Computed values

Mo(CH2CHCH2)Cp(CO)2 adsorbed on Mo(321) precovered with 10.8 O per nm², 1.67 nm² cell | rev-vdW-DF2 (remark: this method missed its lab check on clean surfaces; an adsorbed state may be short-lived; it may split as it lands; an adsorbate's ring lies on the surface, and has nearly left its metal; it binds differently on the clean surface) | ΔΔE_ads vs. clean surface (positive = weaker binding): 4.84 eV
Al(CH3)3 adsorbed on Al/Ni-terminated NiAl(110) precovered with 3.0 (EtCp) per nm², 1.64 nm² cell | optB88-vdW//rev-vdW-DF2 (remark: the same calculation in rev-vdW-DF2 missed its lab check on clean surfaces; it may split as it lands; the clean surface's cell may differ in width; it binds differently on the clean surface) | ΔΔE_ads vs. clean surface (positive = weaker binding): -0.01 eV
Co(tmeda)Cl2 adsorbed on Si-terminated CoSi2(111) precovered with 6.1 I per nm², 1.49 nm² cell, tmeda: tetramethylethylenediamine | r2SCAN+rVV10//rev-vdW-DF2 (remark: the same calculation in rev-vdW-DF2 missed its lab check on clean surfaces; an adsorbed state may be short-lived; the clean surface was searched harder than the layer; it binds differently on the clean surface) | ΔΔE_ads vs. clean surface (positive = weaker binding): 2.22 eV
AlH(CH3)2 on Al-terminated Al3Ta(110) with 5.7 I atoms per nm² preadsorbed, 1.4 nm² cell | rev-vdW-DF2 (remark: this method missed its lab check on clean surfaces; an adsorbed state may be short-lived; it binds differently on the clean surface) | ΔΔE_ads vs. clean surface (positive = weaker binding): 0.28 eV
MoF6 on Si-terminated tetragonal MoSi2(112) with 6.5 preadsorbed Cl atoms per nm², 1.24 nm² cell | RPBE//rev-vdW-DF2 (remark: the same calculation in rev-vdW-DF2 missed its lab check on clean surfaces; the surface itself rearranges; the layer rearranges into a higher form than its reference, and a lower one may exist; a ligand has nearly left the adsorbed molecule; may include a further rebuilding of the surface) | ΔΔE_ads vs. clean surface (positive = weaker binding): 2.08 eV
NbI5 adsorbed on Si-terminated NbSi2(10-12) precovered with 13.7 Si per nm², 1.53 nm² cell | optB88-vdW//rev-vdW-DF2 (remark: the same calculation in rev-vdW-DF2 missed its lab check on clean surfaces; the surface itself rearranges; an adsorbed state may be short-lived; it may split as it lands; the layer has a lower arrangement that the search missed) | ΔΔE_ads vs. clean surface (positive = weaker binding): 0.67 eV
Ir(C2H4)2(acac) on Ir(211) with 5.5 H atoms nm⁻² preadsorbed, 1.82 nm² cell, acac: acetylacetonate | r2SCAN+rVV10//rev-vdW-DF2 (remark: the same calculation in rev-vdW-DF2 missed its lab check on clean surfaces; it may split as it lands) | ΔΔE_ads vs. clean surface (positive = weaker binding): 1.30 eV
SiH4 adsorbate on RuSi(110) in the CsCl structure, terminated by both Ru and Si, carrying 13.4 preadsorbed O per nm², 0.97 nm² cell | optB88-vdW//rev-vdW-DF2 (remark: the same calculation in rev-vdW-DF2 missed its lab check on clean surfaces; the surface itself rearranges; the layer rearranges into a lower form than its reference; it may split as it lands; an adsorbed state may be short-lived; may include a further rebuilding of the surface; it binds differently on the clean surface) | ΔΔE_ads vs. clean surface (positive = weaker binding): 1.06 eV
atomic H adsorbed on Al/Sc-terminated Al3Sc(111) precovered with 2.5 acac per nm², 2.03 nm² cell, acac: acetylacetonate | rev-vdW-DF2 (remark: this method missed its lab check on clean surfaces; the clean surface's cell may differ in width) | ΔΔE_ads vs. clean surface (positive = weaker binding): 0.13 eV
atomic H adsorbed on Ru(10-15) precovered with 1.2 chd per nm², 1.69 nm² cell, chd: 1,3-cyclohexadiene | optB88-vdW//rev-vdW-DF2 (remark: the same calculation in rev-vdW-DF2 missed its lab check on clean surfaces; the clean surface's cell may differ in width) | ΔΔE_ads vs. clean surface (positive = weaker binding): 0.04 eV
TiCpCl3 adsorbed on Al-terminated γ-TiAl(110) precovered with 17.5 Al per nm², 1.37 nm² cell | r2SCAN+rVV10//rev-vdW-DF2 (remark: the same calculation in rev-vdW-DF2 missed its lab check on clean surfaces; the energy of spin polarization is rev-vdW-DF2's; an adsorbed state may be short-lived; the slab's lower magnetic state isn't used; it binds differently on the clean surface) | ΔΔE_ads vs. clean surface (positive = weaker binding): -0.38 eV
SiHI2 on Si-terminated tetragonal WSi2(112) with 4.0 N(CH3)2 nm⁻² preadsorbed, 1.24 nm² cell | optB88-vdW//rev-vdW-DF2 (remark: the same calculation in rev-vdW-DF2 missed its lab check on clean surfaces; an adsorbed state may be short-lived) | ΔΔE_ads vs. clean surface (positive = weaker binding): 1.01 eV
CO2 on Si-terminated Mo3Si(110) with 17.0 O atoms per nm² preadsorbed, 1.35 nm² cell | RPBE//rev-vdW-DF2 (remark: the same calculation in rev-vdW-DF2 missed its lab check on clean surfaces; the surface itself rearranges; the layer rearranges into a lower form than its reference; an adsorbed state may be short-lived; the layer has a lower arrangement that the search missed; the search may have missed a lower arrangement of the layer; may include a further rebuilding of the surface; it binds differently on the clean surface) | ΔΔE_ads vs. clean surface (positive = weaker binding): -0.33 eV
SiCl4 on C6H6-covered C54 TiSi2(111) (Si-terminated, initially 1.7 C6H6/nm²), 1.82 nm² cell | RPBE//rev-vdW-DF2 (remark: the same calculation in rev-vdW-DF2 missed its lab check on clean surfaces; the clean surface's cell may differ in width) | ΔΔE_ads vs. clean surface (positive = weaker binding): -0.05 eV
Ru(acac)3 adsorbed on Al-terminated RuAl(100) precovered with 22.3 Ru per nm², 1.61 nm² cell, acac: acetylacetonate | optB88-vdW//rev-vdW-DF2 (remark: the same calculation in rev-vdW-DF2 missed its lab check on clean surfaces; the search may have missed a lower arrangement of the layer; it binds differently on the clean surface) | ΔΔE_ads vs. clean surface (positive = weaker binding): -3.33 eV
CH3 adsorbed on Co/Si-terminated CoSi(100) precovered with 1.3 iPr-amd per nm², 1.56 nm² cell, iPr-amd: N,N'-diisopropylacetamidinate | r2SCAN+rVV10//rev-vdW-DF2 (remark: the same calculation in rev-vdW-DF2 missed its lab check on clean surfaces; the slab's lower magnetic state isn't used; the clean surface's cell may differ in width) | ΔΔE_ads vs. clean surface (positive = weaker binding): 0.11 eV
AlH3(N(CH3)3) adsorbed on Al-terminated θ-CuAl2(001) precovered with 2.2 Me-amd per nm², 1.83 nm² cell, Me-amd: N,N'-dimethylacetamidinate | RPBE//rev-vdW-DF2 (remark: the same calculation in rev-vdW-DF2 missed its lab check on clean surfaces; the layer has a lower arrangement that the search missed; the clean surface's cell may differ in width) | ΔΔE_ads vs. clean surface (positive = weaker binding): 1.76 eV
SiHCl3 adsorbed on the Ni/Si-terminated (111) surface of NiSi at an acetylacetonate precoverage of 1.9 nm⁻², 1.54 nm² cell, acac: acetylacetonate | RPBE//rev-vdW-DF2 (remark: the same calculation in rev-vdW-DF2 missed its lab check on clean surfaces; the clean surface's cell may differ in width) | ΔΔE_ads vs. clean surface (positive = weaker binding): 0.11 eV
chd adsorbed on Rh(111) precovered with 1.3 hfac per nm², 1.57 nm² cell, chd: 1,3-cyclohexadiene, hfac: hexafluoroacetylacetonate | optB88-vdW//rev-vdW-DF2 (remark: the same calculation in rev-vdW-DF2 missed its lab check on clean surfaces; the clean surface's cell may differ in width) | ΔΔE_ads vs. clean surface (positive = weaker binding): -0.30 eV
Ta(CH3)3Cl2* on Si-terminated TaSi2(10-12) precovered by N(CH3)2* at 3.9 nm⁻², 1.53 nm² cell | optB88-vdW//rev-vdW-DF2 (remark: the same calculation in rev-vdW-DF2 missed its lab check on clean surfaces; it binds differently on the clean surface) | ΔΔE_ads vs. clean surface (positive = weaker binding): 0.41 eV